Simulation summary

Within HSEsol, AgAl6NiTi4 (space group Imm2) is found to have a density of states within about 0.4 eV of the Fermi level of 0.468 states/eV per atom.